Na3Li3Cl4Br2 in C2/m, No. 12 was studied in DFT-PBEsol, where its formation energy from the elements equals -1.8 eV/atom.
Within DFT-r2SCAN, C15 ScAl2 in Fd-3m is found to have a formation energy from the elements of -0.5 eV/atom. Experiment gives it a formation enthalpy of -141.6 kJ/mol (reaction calorimetry).
Within DFT (LDA), Pb4Si4C5Ge3 in Pm, No. 6 (remark: doubtful: it includes the strain energy of another functional's geometry) is found to have a formation energy from the elements of 0.7 eV/atom.
Within PBE+D3(BJ), CuSn3O4 in Pmm2 is found to have a formation energy from the elements of -1.1 eV/atom.
Within PET-OMat-S (machine-learned potential), TaAl in R-3m, No. 166 is found to have a formation energy from the elements of -0.1 eV/atom. Experimentally, TaAl (phase not stated) has a formation enthalpy of -19.2 kcal/mol, or -0.416 eV/atom (298 K).
Within DFT-PBEsol, ordered Hg0.75Zn0.25Se0.5Te0.5 in Cm, No. 8 is found to have a formation energy from the elements of -0.2 eV/atom.
Within r2SCAN+D3(BJ), Sb2SSeTe in R3m, No. 160 is found to have a formation energy from the elements of -0.2 eV/atom.
Within DFT-PBEsol, LuZrPt2Au2 in Cm (remark: doubtful: it includes the strain energy of another functional's geometry) is found to have a formation energy from the elements of -0.9 eV/atom.